Formula	System	Theory	Remark	log10(kf/s⁻¹) at 100 °C starting from the adsorbed pre-reaction complex	log10(kf/s⁻¹) at 200 °C starting from the adsorbed pre-reaction complex	log10(kf/s⁻¹) at 300 °C starting from the adsorbed pre-reaction complex	log10(kf/s⁻¹) at 400 °C starting from the adsorbed pre-reaction complex
SiO2(101) (α-cristobalite, 4.9 single silanols/nm²)	reaction Ga-O-H* + LaCp3 → Ga-O-La(C5H5)2* + CpH (next cycle's ligand exchange; following O-H* + GaMe3 → O-GaMe2* + CH4 and then O-GaMe2* + H2O → O-GaMe(OH)* + CH4 and then O-GaMe(OH)* + H2O → O-Ga(OH)2* + CH4; the grafted Ga is bonded to one O and one OH of the surface), calculated in a cell of 1.63 square nanometers	transition-state theory on rev-vdW-DF2//r²SCAN+rVV10	r2SCAN+rVV10 missed its lab check on barriers; the products lie above the transition state; the reference surface relaxed to a lower form; the starting fragment isn't quite the equation's	8.6	9.5	10.0	10.4